Calculated properties

LAK on r2SCAN geometries gives AlN (space group P63mc) doped with 1.3×10²¹ cm⁻³ Se (2.78% of the N sublattice) (neutral-dopant supercell, cell held at the pristine r2SCAN lattice, mirror-only site symmetry, spin-orbit coupling omitted) (remark: not checked against measurements; one dopant per cell can't show mixed charge states) a host-band free-carrier count per dopant of 0.00.

harmonic transition-state theory on optB88-vdW//rev-vdW-DF2 gives NH2NH(ads) → NHNH(ads) + H(ads) on the Rh(100) surface (remark: the same calculation in rev-vdW-DF2 missed its lab check on barriers) a log10(k_f/s⁻¹) at 200 °C of 7.4, a log10(k_f/s⁻¹) at 300 °C of 8.4, a log10(k_f/s⁻¹) at 400 °C of 9.1 and a log10 k_b (s⁻¹ per site, unit coverages) at 300 °C of 0.9.

HSE06 on r2SCAN geometries gives an In atom (bonded to 6 O; 2.77 Å from the defect) at interstitial H (charge -1; as a hydroxyl; nearest metals Ga at 2.3 Å, In at 2.6 Å, In at 2.8 Å, Ga at 3.0 Å and In at 3.3 Å) in a-InGaO (In:Ga = 3:1) (remark: such values missed their lab check, which had only other elements; a learned potential made the glass; the structure isn't a minimum in HSE06; it may ionize in a larger cell; metals trap two of the electrons, and in HSE06 such forms are almost never as stable as charge +1; includes a lasting rearrangement of the glass) a ¹¹⁵In quadrupolar coupling constant C_Q of -194 MHz.

r2SCAN+rVV10 gives Mg,Nb co-doped antipolar orthorhombic Pbca HfO2 with 6.25% Mg and 12.5% Nb on the cation sites (relaxed lattice parameters and positions (zero stress), one Hf26Nb4Mg2O64 SQS, no configurational averaging) an effective coordination number (ECN) of Nb of 6.5, a mean Nb bond length of 2.042 Å, an effective coordination number (ECN) of Hf of 6.8, a mean Hf bond length of 2.128 Å, an effective coordination number (ECN) of Mg of 6.4 and a mean Mg bond length of 2.161 Å.

PBEsol on r2SCAN+rVV10 geometries gives a (0001) slab in vacuum with 10 cation layers cleaved from bulk wurtzite GaN (space group P6_3mc) (2×2 supercell, 3 OH⁻ adsorbed on the positive surface and as many H⁺ on the negative surface per 35 Å² cell) (remark: not checked against measurements; sensitive to the arrangement of H) an E_vac(P+ face) − E_vac(P− face) of 1.21 eV.

PBEsol on r2SCAN+rVV10 geometries predicts that a wurtzite AlN(0001) slab between two RuAl(110) contacts held at equal potential (8 cation planes thick, CsCl-type RuAl strained to fit the film, abrupt single-domain model, polarized from bottom to top, with one N vacancy in the outermost layer at the top interface, one per 83 Å², neutral cell) (remark: not checked against measurements; the electrode is strained by up to 6.2%; an electrode reconstructed) has a VFE (uncorrected, relative to N2 at 0 K) of 2.74 eV.

PBEsol predicts that the band of the symmetric C-H stretch of CH3 bonded to Si (2 modes per cell) at the reacting site before the step O-H* + O-SiMe2(NMe2)* → (O)2SiMe2* + HNMe2 (earlier: SiMe2(NMe2)2 binds at O-H and loses NMe2 as HNMe2) on hydroxylated α-Al2O3(0001) (15.3 bridging OH/nm²) (1.4 nm² surface cell) (remark: not checked against measurements) has a surface-normal component of the infrared intensity per cell of 0.1 km/mol.

HSE06 predicts that an Ga2Al-coordinated Se replacing an N dangling-bond atom near the SiO2/Al0.25Ga0.75N interface on the polar faces of Al0.25Ga0.75N (distance from interface 2 1.1 Å, within Al0.25Ga0.75N, (000-1) N-face in contact with SiO2) (remark: one site in one model) has a total spin magnetization in charge state 0 of 0.00 μB, a d_min of the Se atom (bond to Ga, q = 0) of 2.321 Å and an intrinsic atomic orbital (IAO) partial charge of Se in charge state 0 of -0.04 e.

CCSD(T)//ωB97X-D3(BJ) gives the gas-phase dissociative ionization e⁻ + SbMe2(OiPr) → SbMe(OiPr) + CH3⁺ + 2 e⁻ (remark: not checked against measurements) a thermochemical reaction threshold ΔE(0 K) of 12.31 eV.

HSE06 predicts that interstitial H near the Si(001)/Si2N2O interface (1.0 Å on the Si side of interface 1, coordinated by 1 Si at charge +1 and by 1 Si at charge -1) (remark: one site in one model; a metastable level; its depth differs with its charge; this method missed its lab check) has an E(0/-1) − E_V, with E_V of Si of 0.85 eV, a trap level depth E_c − E_t for the 0/-1 transition, relative to E_c of silicon of 0.28 eV, an ε(0/-1) − E_VBM, a-Si2N2O of 2.35 eV and a separation between the amorphous Si2N2O conduction-band edge and the 0/-1 trap level, E_C − E_t of 2.66 eV.

r2SCAN+rVV10 predicts that the band of the symmetric Ir-C stretch of CH bonded to two C and Ir (one mode per cell) at the reacting site after the step RuCp2 → Ru(C5H5)* + C5H5* on Ir(111) with no preadsorbed species (1.0 nm² surface cell) (remark: such values missed their lab check in r2SCAN+rVV10; the product may have lower forms) has an ω_harm of 376 1/cm and a harmonic wavenumber with deuterium substituted for hydrogen of 372 1/cm.

HSE06 predicts that a gallium dangling bond back-bonded to three arsenic atoms near the interface of Al2O3 with the (110) surface of In0.5Ga0.5As (1.2 Å into the In0.5Ga0.5As from interface 1, the upper (110) face of In0.5Ga0.5As against Al2O3, total charge +1, reaction: Ga-H + H in a bond of the channel → bare Ga + H2) (remark: one path at one site in one model; the bonds that change differ from those named; the reactants have a lower arrangement; not checked against measurements) has an energy of the initial configuration referenced to the lone neutral dangling bond, a free H2 molecule and a hole at the In0.5Ga0.5As VBM of -0.31 eV.